formula  space group  system  method  binding energy of an extra gallium atom to the host lattice [eV]  volume occupied by a single inserted Ga atom [Å³]  total magnetic moment of the cell with one extra Ga atom relative to the pristine cell [μB]
Ti5HfC4  C2/m  Ga_i center  r²SCAN  -1.47  16.5  0.00